Computed values

## Mo4S3Se5 (P3m1), P3m1 ordered phase, 10% dissimilar pairs
PBE+D3(BJ) results
energy relative to the P3m1 order with 15% unlike pairs: 1.479 meV/atom